r²SCAN+rVV10 run on w-Al0.67Sc0.33N(0001) capacitor with MoO2-terminated SrMoO3(001) electrodes under short-circuit boundary conditions, 8 cation planes thick, ordered alloy with zigzag chains of the rarer cation, cubic perovskite SrMoO3 strained to fit the film, single domain, polarity named as it started, at the interface that the polarization points away from (remark: not checked against measurements; the film didn't stay uniform, so its phase and any polarization are only the starting ones; an electrode reconstructed; an interface reacted) finished: areal density of contacts from the film's Al to the electrode's O = 2.4 per nm², shortest length of contacts from the film's Al to the electrode's O = 1.78 Å, mean length of contacts from the film's Al to the electrode's O = 1.78 Å, areal density of contacts from the film's N to the electrode's Mo = 8.4 per nm², shortest length of contacts from the film's N to the electrode's Mo = 1.81 Å, mean length of contacts from the film's N to the electrode's Mo = 2.02 Å
r²SCAN+rVV10 run on w-AlN(0001) capacitor with SrO-terminated SrRuO3(001) electrodes under short-circuit boundary conditions, 8 cation planes thick, cubic perovskite SrRuO3 strained to fit the film, abrupt single-domain model, at the interface that the polarization points toward (remark: not checked against measurements; an electrode reconstructed) finished: areal density of contacts from the film's Al to the electrode's O = 8.0 per nm², shortest length of contacts from the film's Al to the electrode's O = 1.73 Å, mean length of contacts from the film's Al to the electrode's O = 1.78 Å, areal density of contacts from the film's Al to the electrode's Sr = 16.0 per nm², shortest length of contacts from the film's Al to the electrode's Sr = 3.24 Å, mean length of contacts from the film's Al to the electrode's Sr = 3.46 Å
r²SCAN+rVV10 run on w-AlN(0001) capacitor with IrO2-terminated SrIrO3(001) electrodes under short-circuit boundary conditions, 8 cation planes thick, cubic perovskite SrIrO3 strained to fit the film, single domain, at the interface that the polarization points toward (remark: not checked against measurements; an electrode reconstructed; an interface reacted) finished: areal density of contacts from the film's Al to the electrode's O = 12.0 per nm², shortest length of contacts from the film's Al to the electrode's O = 1.73 Å, mean length of contacts from the film's Al to the electrode's O = 1.84 Å, areal density of contacts from the film's N to the electrode's Ir = 2.7 per nm², shortest length of contacts from the film's N to the electrode's Ir = 1.75 Å, mean length of contacts from the film's N to the electrode's Ir = 1.78 Å
r²SCAN+rVV10 run on w-AlN(0001) capacitor with SrO-terminated SrMoO3(001) electrodes under short-circuit boundary conditions, 8 cation planes thick, cubic perovskite SrMoO3 strained to fit the film, single domain, at the interface that the polarization points toward (remark: not checked against measurements; an electrode reconstructed; an interface reacted) finished: areal density of contacts from the film's Al to the electrode's O = 6.7 per nm², shortest length of contacts from the film's Al to the electrode's O = 1.77 Å, mean length of contacts from the film's Al to the electrode's O = 1.78 Å, areal density of contacts from the film's Al to the electrode's Sr = 20.0 per nm², shortest length of contacts from the film's Al to the electrode's Sr = 3.00 Å, mean length of contacts from the film's Al to the electrode's Sr = 3.35 Å
r²SCAN+rVV10 run on a shorted capacitor of tetragonal (P4mm) PbTiO3 (001) between SrO-ended SrRuO3(001) electrodes, 17 cation planes thick, ending in TiO2, cubic perovskite SrRuO3 strained to fit the film, abrupt single-domain model, with Al in place of all the outermost cations at its top interface, polarized toward the top interface, at the interface that the polarization points toward (remark: not checked against measurements) finished: areal density of contacts from the film's Al to the electrode's O = 6.6 per nm², shortest length of contacts from the film's Al to the electrode's O = 1.88 Å, mean length of contacts from the film's Al to the electrode's O = 1.88 Å, areal density of contacts from the film's O to the electrode's Sr = 26.6 per nm², shortest length of contacts from the film's O to the electrode's Sr = 2.69 Å, mean length of contacts from the film's O to the electrode's Sr = 2.69 Å
r²SCAN+rVV10 run on shorted thin-film capacitor of wurtzite-structured AlN(0001) with O-terminated IrO2(101) as top and bottom electrodes, 8 cation planes thick, rutile IrO2 strained to fit the film, single domain, at the interface that the polarization points toward (remark: not checked against measurements; an electrode reconstructed; an interface reacted) finished: areal density of contacts from the film's Al to the electrode's O = 8.0 per nm², shortest length of contacts from the film's Al to the electrode's O = 1.78 Å, mean length of contacts from the film's Al to the electrode's O = 1.81 Å, areal density of contacts from the film's Al to the electrode's Ir = 8.0 per nm², shortest length of contacts from the film's Al to the electrode's Ir = 2.47 Å, mean length of contacts from the film's Al to the electrode's Ir = 2.73 Å